First-principles data

We ran DFT-PBE on ordered Hf1.5Zr1.5Al3C5 (space group No. 156) (+4.5% biaxial strain in the (11-20) plane, other dimensions held) and found that its theoretical VBM–CBM gap is 0.0 eV.

We ran DFT (LDA) on Zr3Si3N8 (space group No. 174) (remark: doubtful) and found that its hole eff. mass (directional harmonic avg.) is 1.446 m₀.

When Mo3MnC3 (space group No. 63) is calculated with DFT-PBE, the average volume per atom is 10 Å3/atom.

When CdHgSSe (space group R3m) (-0.5% uniaxial strain along [0001]) is calculated with DFT-r2SCAN, the strain energy is 0.157 meV/atom and the σ (uniaxial, tension positive) is -0.306 GPa.

We ran r2SCAN+D3(BJ) on ordered NbMoS2.5Se1.5 (space group No. 156) (+2.4% biaxial strain in the (0001) plane) and found that its strain along the (0001) plane normal is -0.782 %.

When SrPbSiGeO6 (space group Pmmm) (-1.5% biaxial strain in the (001) plane) is calculated with PET-OMAD-S (machine-learned potential), the strain energy is 6.843 meV/atom and the average in-plane stress (tensile positive) is -7.160 GPa.

We ran DFT-r2SCAN on MgCdHg2Te4 (space group Pmm2) (-0.75% uniaxial strain along [001]) and found that its a is 4.655 Å, its lattice parameter b is 9.300 Å, its cell length c is 6.459 Å, its density ρ is 6.226 g/cc, its ⟨dNN⟩ is 2.817 Å and its shortest Hg–neighbor distance in the first coordination shell is 2.844 Å.

When TlTaO4 (space group No. 36) (+0.8% biaxial strain in the (001) plane) is calculated with MACE-MPA-0 (machine-learned potential), the average volume per atom is 15 Å3/atom.